Computed values

DFT (r2SCAN) gives O6TiWYb (space group P4mm) a formation energy of -2.95 eV per atom. DFT-PBE gives Nb2P3Ta (space group P-3m1) a density of 7.822 g/cm³, a mean distance to the nearest neighbour of 2.531 Å, a lattice constant a of 3.588 Å, a lattice constant c of 8.752 Å and a mean distance from the P site to its 6 nearest neighbours of 2.534 Å. DFT-PBEsol predicts that Pt3Se8Ta2 (space group Pbam) ((001) in-plane biaxial strain of -1%) has a volume of 21.9 Å³ per atom. GW (G0W0 from LDA) gives sodium niobate (NaNbO3) (space group Amm2) a computed band gap of 3.61 eV. In the lab, NaNbO3 (Pbcm) shows a band gap of 3.4 eV (photoconductivity). rev-vdW-DF2 predicts that zinc-blende ZnS (space group F-43m) (remark: doubtful: it includes the strain energy of another functional's geometry) has a formation energy of -0.93 eV per atom. Measurements on it find a formation enthalpy of -205 kJ/mol (sphalerite). DFT-PBEsol gives Ge3Ni3RuSi (space group Pm) a shortest distance from Ni to its first shell of neighbours of 2.273 Å and a longest distance from Ni to its first shell of neighbours of 2.870 Å. DFT-PBEsol gives Ba2S3 (space group I41md) a computed smallest direct gap of 1.496 eV. HSEsol predicts that Fe3O6S (space group R3) has a computed band gap of 0.00 eV. SevenNet-0 (machine-learned potential) gives Al2As3Ga2P (space group Cm) a formation energy of -0.45 eV per atom. DFT (r2SCAN) predicts that CdO5Zn4 (space group I-4m2) has an electron effective mass of 0.14 electron masses. DFT (LDA) predicts that NiPd2PtSi4 (space group Pm) ((001) in-plane biaxial strain of +2%) has a density of states within about 0.2 eV of the Fermi level of 0.244 states/eV per atom, an energy relative to the unstrained cell of 8.067 meV/atom and a mean in-plane stress, positive in tension of 5.031 GPa. MACE-MPA-0 (machine-learned potential) predicts that Pt3IrSi4 (space group Pm) (+3% biaxial strain in the (001) plane, other dimensions held) has an energy relative to the unstrained cell of 32.95 meV/atom and a mean in-plane stress, positive in tension of 10.61 GPa. DFT-PBEsol predicts that L10 PdZn (space group P4/mmm) (-0.8% uniaxial strain along [001]) has a mean transverse strain of 0.332 %. DFT (r2SCAN) predicts that Be3HgS2Se2 (space group Pmm2) ((010) in-plane biaxial strain of +2%) has a volume of 18.9 Å³ per atom. PET-MAD-S 1.6 (machine-learned potential) gives MgO6PtSr3 (space group R-3c) (uniaxial ε_[1-100] = +1.6%, ε⊥ = 0) an energy relative to the unstrained cell of 2.063 meV/atom and a uniaxial stress, positive in tension of 3.012 GPa. DFT-PBE gives Co8NbTa3 (space group R3m) a magnetic moment of 0.19 μB per atom. PBEsol+U gives O6Pb2SnTi (space group R3m) a hole mass (harmonic mean over directions) of 0.831 m_e. DFT-PBEsol gives Cl2InLi (space group P4/mmm) a density of 3.759 g/cm³, a mean distance to the nearest neighbour of 2.954 Å, a lattice constant a of 3.399 Å, a lattice constant c of 7.367 Å and a mean distance from the In site to its 8 nearest neighbours of 3.197 Å. GFN1-xTB (tight binding) predicts that NbS3Se5W3 (space group Cm) (uniaxial ε_[001] = -1.5%, ε⊥ = 0) has a density of states within about 0.4 eV of the Fermi level of 0.305 states/eV per atom, an energy relative to the unstrained cell of 2.060 meV/atom and a uniaxial stress, positive in tension of -2.547 GPa. hybrid DFT (HSE06) predicts that half-Heusler BiNiY ((001) in-plane biaxial strain of -3%) has a computed band gap of 0.23 eV. LDA (VWN) gives a 2D sheet of Se2SnSrTe a density of states within about 0.2 eV of the Fermi level of 0.962 states/eV per atom. DFT (LDA) predicts that a 2D sheet of AsBrV has a magnetic moment of 0.33 μB per atom. rev-vdW-DF2 predicts that Sb4Se3Te3 (space group P2/m) has a volume of 30.9 Å³ per atom. HSE06@PBE predicts that Bi5SbSe4Te5 (space group Cm) has a computed band gap of 0.27 eV. rev-vdW-DF2 predicts that tetratin triphosphide (Sn4P3) (space group R-3m) (remark: doubtful) has a density of states within about 0.2 eV of the Fermi level of 0.316 states/eV per atom. rev-vdW-DF2 predicts that Br3CrIn (space group P2_1/c) ((001) in-plane biaxial strain of -1.5%, no out-of-plane cell relaxation) has a mean distance to the nearest neighbour of 2.656 Å, a shortest distance from Cr to its first shell of neighbours of 2.499 Å and a longest distance from Cr to its first shell of neighbours of 2.563 Å. DFT (r2SCAN) gives Pb2Se3Sn (space group P-3m1) (under 2 GPa) a volume of 27.7 Å³ per atom. DFT (LDA) predicts that Ni3Si8Zr (space group C222) has a density of states within about 0.4 eV of the Fermi level of 0.481 states/eV per atom. revPBE gives Au2LaMn (space group P4/mmm) ((001) in-plane biaxial strain of +2%) a computed band gap of 0.00 eV. CHGNet 0.3.0 (machine-learned potential) gives thortveitite-type indium disilicate ((001) in-plane biaxial strain of -1%) an energy relative to the unstrained cell of 1.158 meV/atom and a mean in-plane stress, positive in tension of -1.625 GPa. HSE06+D3(BJ) predicts that a 2D sheet of BrCd2IP2Sn2 has a computed band gap of 1.52 eV. HSE03 predicts that Cu4TiS4 (space group I-42m) has a computed band gap of 2.21 eV.